DFT results

We ran HSE06 on a substitutional Sn impurity at the Se site in cubic Zn<sub>4</sub>SeS<sub>3</sub> (#215) (ordered phase of the alloy) and found that its emission width at 300 K (electron capture at charge +1) is 0.40 eV. When Bi on Se's site in MgZnSe2 (P-4m2) (an ordered alloy) is calculated with DD-RSH-CAM (remark: this method missed its lab check on levels), the emission width at 300 K (hole capture at charge -1) is 0.40 eV. We ran DD-RSH-CAM on a substitutional Ag impurity at the In site in cubic InAl<sub>3</sub>P<sub>4</sub> (#215) (ordered phase of the alloy) and found that its emission width at 300 K (electron capture at charge -1) is 0.26 eV. We ran DD-RSH-CAM on Ba on Li's site in ferroelectric LiTaO3 (R3c) (remark: this method missed its lab check on levels) and found that its emission width at 300 K (hole capture at charge 0) is 0.65 eV. We ran DD-RSH-CAM on a substitutional Bi impurity at the Al site in monoclinic Al<sub>7</sub>BN<sub>8</sub> (#8) (ordered alloy, Wyckoff position 4b, coordinated by 4 N at an average distance of 1.88 Å) and found that its emission width at 300 K (electron capture at charge +1) is 0.66 eV.